Computed values

non-crystalline InGaZnO₄, 12 O atoms (those within 4 Å of the defect) at an O vacancy (charge +2; the missing O was bonded to 2 In and 1 Ga; nearest metals In at 2.3 Å, Ga at 2.9 Å, In at 3.0 Å, Ga at 3.7 Å and Ga at 3.8 Å) / DFT (r2SCAN) (remark: not checked against measurements; a learned potential made the glass; without the cell's charged background, about 0.2 eV higher per unit of positive charge) / average initial-state O 1s core-level binding energy shift relative to the same atoms in the defect-free structure 0.13 eV